Simulation summary

α-bismuth trifluoride, P-43m starting geometry / SevenNet-0+D3(BJ) (machine-learned potential) / ΔE (vs. Pnma phase) 230.2 meV per atom
HAlO2 (Pmmn, No. 59) / PBEsol+D3(BJ) / ΔE (vs. Pnma phase) 77.12 meV per atom
cubic titanium dioxide (Fm-3m, No. 225) / DFT-r2SCAN / ΔE (vs. Pnma phase) 216.7 meV per atom